Formula	Symmetry	Theory	Result
Zr2CoNi	P-1	r²SCAN	first-neighbor distance r(Ni–Ni) 2.57 Å; first-neighbor distance r(Co–Ni) 2.63 Å; first-neighbor distance r(Zr–Co) 2.64 Å; first-neighbor distance r(Zr–Ni) 2.65 Å
Ca2Ir2In3Ga	#8	r²SCAN	first-neighbor distance r(Ir–Ga) 2.58 Å; first-neighbor distance r(Ir–In) 2.71 Å; first-neighbor distance r(Ca–Ir) 2.91 Å
Ba3Au2	#167	r²SCAN	first-neighbor distance r(Ba–Au) 3.31 Å
Cr3Pd7	#12	r²SCAN	first-neighbor distance r(Cr–Pd) 2.68 Å